crystal, case, theory, remark, initial-state O 1s binding-energy shift (relative to its element's mean in the defect-free film) [eV], initial-state O 1s binding-energy shift (relative to the same atom without the defect) [eV]
low-density non-crystalline InGaZnO₄ (mass density 5.24 g/cm³), "O atom (bonded to 1 In, 1 Ga and 1 Zn; 3.11 Å from the defect) at an O vacancy holding one H (charge -1; as H on metal; the missing O was bonded to 2 Ga and 1 Zn; nearest metals Ga at 1.8 Å, Ga at 1.9 Å, Zn at 2.4 Å, Zn at 3.1 Å and Zn at 3.3 Å)", r²SCAN, "not checked against measurements; a learned potential made the glass; metals trap two of the electrons, and in HSE06 such forms are almost never as stable as charge +1; without the cell's charged background, about 0.2 eV higher per unit of positive charge; with the core hole its sign may differ", -0.53, 0.20